Calculations on silicon-doped HfO₂ in the polar Pca2_1 phase, Si on 6.25% of cation sites ((001) film, εxx = εyy = +1%, single SQS cell (Hf₃₀Si₂O₆₄)) with r2SCAN+rVV10 (remark: the polar phase is strongly distorted) yield a mean Bader net atomic charge on silicon of 3.30 e, a mean Bader net atomic charge on hafnium of 2.73 e and a mean Bader net atomic charge on oxygen of -1.38 e.

With ωB97M-V//ωB97X-D3(BJ), we obtain for gaseous RhCp(PH3) (name: (cyclopentadienyl)(phosphine)rhodium) (remark: a ground state's spin is unsure) a proportion of Rh 4d character in the vertically ionised molecular orbital of 41 %, a proportion of C 2p character in the vertically ionised molecular orbital of 34 %, a proportion of Rh 5s character in the vertically ionised molecular orbital of 14 %, a proportion of P 3p character in the vertically ionised molecular orbital of 5 % and a r.m.s. radius of the orbital that loses an electron on vertical ionisation of 1.9 Å.

Calculations on HCOOH(ads) → HCOO(ads) + H(ads) on the Mo(110) surface with RPBE//rev-vdW-DF2 yield an intrinsic activation energy of the surface step, from the adsorbed reactant of 0.60 eV and an apparent activation barrier, referenced to the gas-phase reactant of -0.07 eV.

With r2SCAN with semicore states, we obtain for an In atom (bonded to 5 O at 2.09 to 2.35 Å) in amorphous InGaZnO_x (In/Ga/Zn molar ratio 4/2/3) (quenched sample no. 2, free of defects) (remark: such values missed their lab check, which had only other elements; a learned potential made the glass) a ¹¹⁵In quadrupole coupling C_Q (eQV_zz/h) of -191 MHz.

Calculations on polar orthorhombic (Pca21) Hf0.5Zr0.5O2 with Ba on 3.12% of the cation sites and compensating vacancies on 1.56% of the O sites ((001) film at +3% biaxial strain, one quasi-random Zr16Hf15BaO63 cell) with r2SCAN+rVV10 (remark: not checked against measurements) yield a cell length a of 5.430 Å, a b lattice parameter of 5.194 Å and a unit-cell dimension along the c axis of 5.013 Å.

With PBEsol, we obtain for randomly placed Si vacancies in TaSi2 (P6222) (3.2 per 100 lattice sites, or 5% of the Si sites) a minimum Ta–Ta nearest-neighbor distance of 3.14 Å, a minimum interatomic distance r_min for Ta-Si pairs of 2.55 Å and a minimum Si–Si nearest-neighbor distance of 2.47 Å.

Calculations on the gas-phase dissociative electron attachment e⁻ + SiHFBr → SiFBr + H⁻ with r2SCAN-D4//ωB97X-D3(BJ) (remark: not checked against measurements) yield a thermodynamic threshold energy at 0 K of 1.43 eV.

Calculations on CH₃NHC(ads) → CH₃NC(ads) + H(ads) on the Rh(111) surface with RPBE//rev-vdW-DF2 (remark: not checked against measurements) yield a ΔE_rxn (species adsorbed separately) of 0.31 eV.